First-principles data

Task: estimate the r2SCAN+rVV10 result for Lu12AsPS8 (space group Amm2) (remark: doubtful: the cell and its end members may not have kept one structure).
Answer: energy of mixing from Lu6AsS4 and Lu6PS4 in the Cmcm structure 0.227 meV/atom